| formula | system | method | remark | mean O 1s binding energy shift in the initial-state approximation, relative to the same atoms without the defect [eV] |
|---|---|---|---|---|
| amorphous In-Ga-O with In:Ga = 2:1 | 10 O atoms (those within 4 Å of the defect) at interstitial H (charge -1; as H on metal; nearest metals Ga at 1.6 Å, In at 2.1 Å, Ga at 3.0 Å, Ga at 3.1 Å and Ga at 3.4 Å) | DFT-r2SCAN | not checked against measurements; a learned potential made the glass; usually not the lowest form at this charge; without the cell's charged background, about 0.2 eV higher per unit of positive charge | -0.08 |
| amorphous In-Zn oxide (In:Zn = 1:1) | 10 O atoms (those within 4 Å of the defect) at an O vacancy (charge +2; the missing O was bonded to 1 In and 2 Zn; nearest metals Zn at 2.1 Å, Zn at 2.1 Å, In at 2.5 Å, In at 3.4 Å and Zn at 3.5 Å) | DFT-r2SCAN | not checked against measurements; a learned potential made the glass; without the cell's charged background, about 0.2 eV higher per unit of positive charge | 0.22 |
| amorphous Ga-Zn oxide (Ga:Zn = 1:2) | 13 O atoms (those within 4 Å of the defect) at an O vacancy (charge 0; the missing O was bonded to 4 Zn; nearest metals Zn at 1.5 Å, Zn at 1.6 Å, Zn at 1.9 Å, Zn at 2.2 Å and Zn at 3.1 Å) | DFT-r2SCAN | not checked against measurements; a learned potential made the glass | 0.05 |